Calculated properties

1. tetragonal Pd15RhY4 in No. 123: r2SCAN (remark: the magnetic order is undecided) maximum local moment m_max 0.56 μB, saturation magnetization 0.02 T, absolute spin polarisation at the Fermi level 3 %, lowest energy among non-FM spin configurations, referenced to FM 0.0 meV per magnetic atom
2. triclinic O40Ru12Sr7 in No. 2: r2SCAN maximum local moment m_max 1.41 μB, saturation magnetization 0.00 T, lowest energy among non-FM spin configurations, referenced to FM -202 meV per magnetic atom
3. La2MgMnO6 in P21/c: r2SCAN+U maximum local moment m_max 2.57 μB, saturation magnetization 0.00 T, lowest energy among non-FM spin configurations, referenced to FM -3 meV per magnetic atom
4. hexagonal CrO2Rb in No. 194: r2SCAN maximum local moment m_max 2.49 μB, saturation magnetization 0.00 T, lowest energy among non-FM spin configurations, referenced to FM -0.7 meV per magnetic atom
5. tetragonal AsGeMn4 in No. 99: r2SCAN maximum local moment m_max 3.90 μB, saturation magnetization 0.00 T, absolute spin polarisation at the Fermi level 0.00 %, lowest energy among non-FM spin configurations, referenced to FM -75 meV per magnetic atom
6. orthorhombic CrO3Pm in No. 62: r2SCAN (remark: 4f moments left out) maximum local moment m_max 2.34 μB, saturation magnetization 0.00 T, lowest energy among non-FM spin configurations, referenced to FM -51 meV per magnetic atom
7. Mn4GaSe4S4 in F-43m: r2SCAN+rVV10 maximum local moment m_max 3.73 μB, saturation magnetization 0.68 T, absolute spin polarisation at the Fermi level 91 %, lowest energy among non-FM spin configurations, referenced to FM 51 meV per magnetic atom
8. cubic CoMg3O4 in No. 217: r2SCAN+U (remark: the magnetic order is undecided) maximum local moment m_max 2.61 μB, saturation magnetization 0.47 T, lowest energy among non-FM spin configurations, referenced to FM 0.0 meV per magnetic atom
9. tetragonal Co4NbSb2Te2 in No. 84: r2SCAN maximum local moment m_max 1.60 μB, saturation magnetization 0.00 T, absolute spin polarisation at the Fermi level 0.00 %
10. tetragonal Li8MgNi in No. 99: r2SCAN (remark: the magnetic order is undecided) maximum local moment m_max 0.31 μB, saturation magnetization 0.01 T, absolute spin polarisation at the Fermi level 3 %, lowest energy among non-FM spin configurations, referenced to FM 1 meV per magnetic atom
11. CaFe2AsN in Cmcm: r2SCAN maximum local moment m_max 2.48 μB, saturation magnetization 0.00 T, absolute spin polarisation at the Fermi level 0.00 %, lowest energy among non-FM spin configurations, referenced to FM -365 meV per magnetic atom
12. monoclinic O9V5 in No. 15: r2SCAN maximum local moment m_max 1.16 μB, saturation magnetization 0.54 T, absolute spin polarisation at the Fermi level 100 %, lowest energy among non-FM spin configurations, referenced to FM 20 meV per magnetic atom